At the transition-state theory on r²SCAN+rVV10 level, the reaction O-H* + HfCpCl3 → O-HfCl3* + CpH (HfCpCl3 = trichloro(cyclopentadienyl)hafnium) at a full inhibitor layer of bis(dimethylamino)dimethylsilane (bound by SiMe2(NMe2)2 + H* → SiC4H12N* + C2H7N; 2.1 per nm²), less one molecule per cell, on amorphous SiO2 with 4.1 OH per nm² (1.45 nm² cell, gas at 10 Pa) (remark: not checked against measurements; one patch of a glass that a learned potential made; the reference layer relaxed to a lower form; the slab has a lower form; with estimated vibrations) shows a log10 of the prefactor of the reaction from the adsorbed state in s⁻¹ at 250 °C of 11.4 and a log k (base 10, k in s⁻¹) for the surface reaction from the adsorbed state at 250 °C of -2.8. At the transition-state theory on r²SCAN+rVV10 level, the reaction [S]* + Ru(tmm)(CO)3 → [S]Ru(tmm)(CO)2* + CO (Ru(tmm)(CO)3 = tricarbonyl(trimethylenemethane)ruthenium) at a full inhibitor layer of butanethiol (bound by BuSH → C4H9* + S* + ½ H2; 2.7 per nm²), less one molecule per cell, on bare W(110) (1.48 nm² cell, gas at 10 Pa) (remark: not checked against measurements; a lower path may exist; an upper limit; from a constrained structure, not a true saddle; the top may be a constrained point on the way into the layer; with estimated vibrations) shows a log10 of the prefactor of the reaction from the adsorbed state in s⁻¹ at 250 °C of 13.5 and a log k (base 10, k in s⁻¹) for the surface reaction from the adsorbed state at 250 °C of -20.1.